HSE06 run on ordered Ba0.25Sr0.5Ca0.25MgCoGa2 in I4/mmm (remark: doubtful: it includes the strain energy of another functional's geometry) finished: enthalpy of mixing ΔH_mix from the P4/mmm end members BaSrMg2Co2Ga4 and SrCaMg2Co2Ga4 = 20.69 meV atom⁻¹